First-principles data

* Ac2O3 (P-3m1): r2SCAN shifted to the HSE06 gap refractive index at long wavelengths 2.01, electronic permittivity 4.02, refractive index at 589 nm 2.04, birefringence at long wavelengths 0.009, birefringence at 589 nm 0.010, Abbe number 40
* Sn4SeS3 (Pm): r2SCAN+rVV10 shifted to the HSE06 gap refractive index at long wavelengths 3.59, electronic permittivity 12.9, refractive index at 589 nm 4.79, birefringence at long wavelengths 0.190, birefringence at 589 nm 1.021, onset of direct absorption at 1 per μm 1.52 eV
* CsKNaAs (P-3m1): r2SCAN+rVV10 shifted to the HSE06 gap refractive index at long wavelengths 2.59, electronic permittivity 6.72, refractive index at 589 nm 2.92, birefringence at long wavelengths 0.050, birefringence at 589 nm 0.068, onset of direct absorption at 1 per μm 1.13 eV
* LiInTeSe (Cc): r2SCAN+rVV10 shifted to the HSE06 gap refractive index at long wavelengths 2.47, electronic permittivity 6.12, refractive index at 589 nm 2.74, birefringence at long wavelengths 0.013, birefringence at 589 nm 0.065, onset of direct absorption at 1 per μm 2.36 eV
* Na3Cr2VO6 (C2/m): r2SCAN+U shifted to the HSE06 gap refractive index at long wavelengths 1.95, electronic permittivity 3.80, refractive index at 589 nm 1.99, birefringence at long wavelengths 0.175, birefringence at 589 nm 0.197, Abbe number 30
* LiY2MnS5 (Cmc2_1): r2SCAN shifted to the HSE06 gap refractive index at long wavelengths 2.82, electronic permittivity 7.97, refractive index at 589 nm 2.81, birefringence at long wavelengths 0.181, birefringence at 589 nm 0.729, onset of direct absorption at 1 per μm 1.34 eV
* Ba6RhN2Cl3 (C2/m): r2SCAN+rVV10 shifted to the HSE06 gap refractive index at long wavelengths 2.56, electronic permittivity 6.55, refractive index at 589 nm 3.19, birefringence at long wavelengths 0.151, birefringence at 589 nm 0.307, onset of direct absorption at 1 per μm 1.96 eV
* BaPdPuS3 (P2_1/m): r2SCAN shifted to the HSE06 gap refractive index at long wavelengths 3.33, electronic permittivity 11.1, refractive index at 589 nm 2.20, birefringence at long wavelengths 1.080, birefringence at 589 nm 1.002, onset of direct absorption at 1 per μm 0.96 eV
* MnSnF6 (Fm-3m): r2SCAN+U shifted to the HSE06 gap refractive index at long wavelengths 1.42, electronic permittivity 2.01, refractive index at 589 nm 1.43, Abbe number 43, onset of direct absorption at 1 per μm 4.60 eV, theoretical onset above band gap 0.67 eV
* Li3HoEr2Te6 (C2/m): r2SCAN+rVV10 shifted to the HSE06 gap refractive index at long wavelengths 2.76, electronic permittivity 7.61, refractive index at 589 nm 3.12, birefringence at long wavelengths 0.136, birefringence at 589 nm 0.261, onset of direct absorption at 1 per μm 2.88 eV
* Ag2HfF6 (P4_2/mnm): r2SCAN shifted to the HSE06 gap refractive index at long wavelengths 1.54, electronic permittivity 2.37, refractive index at 589 nm 1.55, birefringence at long wavelengths 0.016, birefringence at 589 nm 0.016, Abbe number 61
* InTi2Br8 (C2/m): r2SCAN+U+rVV10 shifted to the HSE06 gap refractive index at long wavelengths 2.30, electronic permittivity 5.31, refractive index at 589 nm 1.85, birefringence at long wavelengths 0.762, birefringence at 589 nm 1.272, onset of direct absorption at 1 per μm 1.07 eV
* CdSbSe2Cl (C2/m): r2SCAN+rVV10 shifted to the HSE06 gap refractive index at long wavelengths 2.96, electronic permittivity 8.77, refractive index at 589 nm 3.46, birefringence at long wavelengths 0.563, birefringence at 589 nm 0.932, onset of direct absorption at 1 per μm 2.35 eV
* SnVF4 (C2/c): r2SCAN+U shifted to the HSE06 gap refractive index at long wavelengths 1.76, electronic permittivity 3.11, refractive index at 589 nm 1.84, birefringence at long wavelengths 0.026, birefringence at 589 nm 0.036, onset of direct absorption at 1 per μm 2.34 eV
* BaSn2O3 (Cmcm): r2SCAN shifted to the HSE06 gap refractive index at long wavelengths 2.31, electronic permittivity 5.35, refractive index at 589 nm 2.51, birefringence at long wavelengths 0.259, birefringence at 589 nm 0.280, onset of direct absorption at 1 per μm 1.53 eV
* Ga4GeS7 (Pc): r2SCAN shifted to the HSE06 gap refractive index at long wavelengths 2.37, electronic permittivity 5.61, refractive index at 589 nm 2.49, birefringence at long wavelengths 0.079, birefringence at 589 nm 0.104, Abbe number 15